First-principles data

TiInPrBaO6 (Pc, monoclinic) | G0W0 from r²SCAN, before the exciton (remark: 4f levels left out) | computed QP gap Eg (G₀W₀, no e–h interaction) 5.20 eV
LiMgMoN3 (Cc) | DFT-r2SCAN | magnetization M 0.0 Bohr magnetons per atom
RuFeNiMgO6 (R3, rhombohedral) | DFT-r2SCAN | shear modulus μ 87 GPa | modulus of elasticity 225 GPa
In3AsS3 (Cm, monoclinic) | r²SCAN+rVV10 | crystal density 4.67 g/cm³ | energy of cohesion 3.51 eV atom⁻¹
Sn3Si3Bi (P1, triclinic) | DFT-r2SCAN | formation energy from the elements 0.1 eV atom⁻¹
(111) cubic BaCl2 surface (Fm-3m, cubic) | r²SCAN+rVV10 | VBM depth below vacuum 7.5 eV
Cu2SO4 (Fddd, orthorhombic) | r²SCAN+rVV10 | crystal density 4.36 g/cm³ | energy of cohesion 4.25 eV atom⁻¹ [experimental value: density = 3.605 g/cm³]
Au2CuY (Pmmn, orthorhombic) | r²SCAN+rVV10 | formation energy from the elements -0.6 eV atom⁻¹
Ti2ScN2 (Immm, orthorhombic) | DFT-r2SCAN | crystal density 4.54 g/cm³ | signed distance to the hull of all other phases (positive above) 49 meV/atom | energy of cohesion 6.29 eV atom⁻¹ | DOS(EF) 0.51 per eV per atom
La2Re3O9 (P-3c1) | DFT-HSE06 | computed energy gap 2.5 eV
Li2Zn6FeGaO8(CO3)2 (Pc) | r²SCAN+U | largest local moment 3.79 Bohr magnetons | min(E_non-FM) − EFM -216 meV per magnetic atom
Ni2MoSi2 (Ibam, orthorhombic) | DFT-r2SCAN | crystal density 7.32 g/cm³ | signed distance to the hull of all other phases (positive above) 130 meV/atom | energy of cohesion 5.24 eV atom⁻¹ | DOS(EF) 0.38 per eV per atom